First-principles data

Compound, Case, Method, Remark, Ru-O distance in the transition state (breaking bond) [Å], Net Bader charge on the adsorbate in the transition state [e], Zero-point correction to the forward barrier [eV]
dissociation of Ru(hfac)(CO)* into Ru(CO)* and hfac* on Ru(0001), hfac: hexafluoroacetylacetonate, rev-vdW-DF2, the saddle has no imaginary mode on a rigid slab, 2.64, -1.38, -0.01